Task: estimate the PBEsol result for RhTi3Zn2 [#99].
Answer: mean density of states in a window of roughly ±0.2 eV centred on EF 0.702 states/eV per atom, Voigt–Reuss–Hill shear modulus 55.72 GPa, E_Hill 147.9 GPa, elastic constant C11 175.8 GPa, elastic constant C12 135.8 GPa and elastic constant C13 125.3 GPa

Q: What does r2SCAN give for a boron-on-nickel substitution in γ-nickel(II) orthosilicate (1 out of 8)?
A: The substitution energy is 1.1 eV.